Calculated properties

DFT (PBEsol) gives ordered Ga<sub>0.2</sub>Al<sub>0.8</sub>N [I-4, #82] (remark: doubtful) a hole effective mass (harmonic mean over directions) of 0.613 m_e.

DFT (PBEsol) predicts that Sn substituting for Al (site 5 of 5) in La2AuAl7 [C222] (1 in 21) has a lattice parameter a of 6.108 Å, a cell parameter along the b axis of 6.128 Å, a lattice parameter c of 11.10 Å, a mean distance between the dopant and its 5 nearest neighbours of 2.757 Å and a relative variation of the volume per atom of 1.534 %.